the reaction Ru(dmbd)* + O* → Ru* + CH3C(CH2)C(CH3)CH2O* on Ru(10-15) (dmbd: 2,3-dimethylbutadiene) was studied in rev-vdW-DF2 (remark: the saddle is only one stage's, and another may be higher; DFT didn't follow the whole path), where its Ru-C separation at the saddle point for the dissociating bond equals 2.10 Å, its carbon-oxygen distance in the activated complex (bond being formed) equals 2.02 Å, its rigid-slab imaginary frequency at the first-order saddle point, given as a positive number equals 369 cm-1, its net Bader charge of the adsorbate at the transition state equals -0.79 e and its ZPVE correction to the forward barrier height equals 0.01 eV.